Simulation summary

Calculations on the trigonal MgZn₃Te₄(11-20) surface in P3m1 (film thickness 10.8 Å) with sX-LDA yield an electron affinity of 3.46 eV. Calculations on the double perovskite La₂CoPtO₆(0 1 0) surface (film thickness 5.8 Å) with HISS yield an electron affinity of 4.26 eV. Calculations on the cubic CsBaIrH₆(1 1 0) surface in F-43m (film thickness 5.8 Å) with WC yield an electron affinity of 1.19 eV. With WC, we obtain for a neutral selenium vacancy (VSe) in a sheet of BSe (36-atom supercell) an electron affinity of 3.86 eV. With WC, we obtain for the (101) surface of Zn2GeTe4 in I-42m (21.3 Å film) an electron affinity of 4.21 eV. Calculations on the monoclinic TlCuTiTe₃(0 1 0) surface in P2₁/m (film thickness 3.9 Å) with r2SCAN meta-GGA yield an electron affinity of 4.42 eV. Calculations on the (100) surface of Al2PAs in Pmn21 (7.9 Å film) with GGA-PBEsol yield an electron affinity of 4.00 eV. With GGA-PBEsol, we obtain for the orthorhombic MgCdZnS₃(0 1 0) surface in Imm2 (film thickness 7.9 Å) an electron affinity of 3.89 eV. With HISS, we obtain for the hexagonal ZnTe(11-20) surface in P6₄22 (film thickness 5.0 Å) an electron affinity of 3.49 eV. Experiment gives ZnTe (F-43m) an electron affinity of 3.5 eV (300 K). With HSE06 hybrid DFT, we obtain for the rhombohedral PdNiF₂(11-20) surface in R-3m (film thickness 7.1 Å) (remark: doubtful) an electron affinity of 4.05 eV. With r2SCAN+rVV10, we obtain for the (100) surface of Ba2CdBi2 in Cmc21 (10.0 Å film) an electron affinity of 3.05 eV. Calculations on the tetragonal Pb₂CdSSe₂(1 1 0) surface in I4mm (film thickness 11.9 Å) with r2SCAN meta-GGA yield an electron affinity of 3.78 eV.